Computed values

Within r2SCAN, ErIr2Si2 (erbium iridium silicide) in I4/mmm is found to have a formation energy of -1.24 eV per atom.
Ti_In (site 1 of 3) in ScIn3S6 (scandium indium sulfide) in R3 (1/12 substitution) was studied in LDA (remark: doubtful: the moment doesn't fit the electron count, so bands are partly filled on this k-mesh), where its net spin moment of the cell equals 0.747 μB and its largest spin moment on one atom equals 0.602 μB.